Simulation summary

Formula & Case & Theory & Remark & Result \\
\hline
a free-standing (001) film of 6 cation layers cut from monoclinic (P21/c) HfO2 & 2×1 cell, bare, doped with 2 In for Hf and 1 O vacancy per 53 Å² cell, dopants in the middle layers & r2SCAN on r2SCAN+rVV10 geometries & not checked against measurements & E$_{sol}$ per In (bixbyite In$_2$O$_3$ → monoclinic HfO$_2$) 1.023 eV per In; absolute change on doping in the vacuum-level difference between the two faces 0.51 eV \\
free-standing α-Al$_2$O$_3$(0001) slab (corundum, R$\bar{3}$c) with 7 cation layers & Miller-indexed on a 4.8 × 4.8 × 13.0 Å cell, 2×2 surface supercell, no adsorbates, 1 In replacing Al per 78 Å² cell in the first subsurface cation layer & LDA on r2SCAN+rVV10 geometries & not checked against measurements & solution energy (taking up bixbyite In2O3 and giving off corundum) 1.108 eV per In; change in vacuum-level discontinuity on dopant incorporation (surface near the dopants minus remote surface) -0.10 eV \\
anatase TiO$_2$ (101) (bulk I41/amd, free-standing slab, 6 cation layers) & 2×1, bare, 2 In for Ti and 1 O vacancy per cell (39 Å²), dopants in the cation layer just beneath the outermost one & r2SCAN+rVV10 & not checked against measurements & solution energy (taking up bixbyite In2O3 and giving off rutile TiO2) 1.429 eV per In; change in vacuum-level discontinuity on dopant incorporation (surface near the dopants minus remote surface) -0.49 eV \\